DFT results

r2SCAN+rVV10 gives AuCuBa<sub>2</sub>As<sub>2</sub> (space group No. 187) a C<sub>11</sub> of 119 GPa, a C<sub>12</sub> of 42.7 GPa, a C<sub>13</sub> of 36.0 GPa, a C<sub>33</sub> of 83.3 GPa and a C<sub>44</sub> of 33.9 GPa. r2SCAN+rVV10 gives PtS<sub>2</sub> (space group No. 166) (remark: elastically unstable) a C<sub>11</sub> of 157 GPa, a C<sub>12</sub> of 46.1 GPa, a C<sub>13</sub> of 8.3 GPa, a C<sub>33</sub> of 24.1 GPa, a C<sub>44</sub> of -5.2 GPa and a C<sub>14</sub> of 1.1 GPa.